Calculated properties

formula & system & theory & remark & ΔE$_{removal}$ at the most favorable site found, with any ligands drawn from the surface [eV] \\
\hline
4H-SiC(11-20), clean before adsorbing 7.5 H nm⁻² & removal of one surface atom as SiH4(g), 1.07 nm² supercell & HSE06//r²SCAN+rVV10 & not checked against measurements; an upper bound & 7.39 \\
H-terminated Si(110) (one H per top Si atom) with 4.8 H per nm² replaced by I & removal of one surface atom as SiI(g), 1.25 nm² supercell & HSE06//r²SCAN+rVV10 & not checked against measurements; an upper bound & 4.84 \\